{"formula": "BeZnTe2", "sg": "P3m1", "case": "neutral Zn-on-Te antisite (next to 1 Be and 3 Zn), 36-atom cell, from the pure elements", "xc": "MS-B86bl", "remark": "doubtful: it includes the strain energy of another functional's geometry", "E_f [eV]": 3.42}
{"formula": "Al3Ga3AsSb5", "sg": "Pm", "case": "Zn dopant on a Ga site (site 1 of 3), 1 in 6", "xc": "DFT (LDA)", "remark": "doubtful: it includes the strain energy of another functional's geometry", "energy of substitution [eV]": 0.65}
{"formula": "SrLa2SnO6", "sg": "R3", "case": "Ce substituting for La (site 2 of 2), 1 in 8", "xc": "DFT-HSE06", "remark": "doubtful", "calculated maximum gap around the Fermi energy [eV]": 2.653}
{"formula": "ZrSc3O", "sg": "Pm-3m", "xc": "r²SCAN+SOC", "mean density of states in a window of roughly ±0.4 eV centred on EF [states/eV per atom]": 1.263}
{"formula": "ordered Hf0.25Zr0.75Zn2", "sg": "P3m1", "case": "neutral Zr vacancy (next to 1 Hf, 12 Zn and 3 Zr), 36-atom cell", "xc": "DFT-r2SCAN", "mean density of states in a window of roughly ±0.4 eV centred on EF [states/eV per atom]": 0.808}
{"formula": "ordered TaW0.5Mo0.5P2", "sg": "P-6m2", "case": "(11-20)-oriented surface, 6.5 Å film", "xc": "SevenNet-0 (machine-learned potential)", "surface energy σ [J m⁻²]": 1.51}
{"formula": "Mg3ZnO4", "sg": "Imm2", "case": "neutral O vacancy (site 1 of 3), 32-atom cell, from the pure elements", "xc": "DFT-HSE06", "E_f [eV]": 5.22}
{"formula": "pyrochlore Ta2Ca2O7", "case": "Sb dopant on a Ca site, 1 in 8", "xc": "DFT-r2SCAN", "a [Å]": 10.45, "average nearest-neighbor distance at the 2-coordinate dopant site [Å]": 2.198, "relative change in volume per atom [%]": 0.583}